Calculated properties

PBEsol on HSE06 geometries predicts that Mn incorporated on the Ga sublattice neighboring a vacancy on the Ga sublattice (Mn(Ga)–V(Ga)) in GaN (charge -2, spin 3/2, about Cs symmetry, nucleus: Ga with 4 N at 1.94 to 1.96 Å, 3.21 Å from the atom with the most spin, mean of 2 alike) (remark: may be spin-contaminated) has a ⁶⁹Ga quadrupolar coupling constant CQ of 4.95 MHz and a spin density integrated over the atom's Voronoi cell of 0.004 electrons.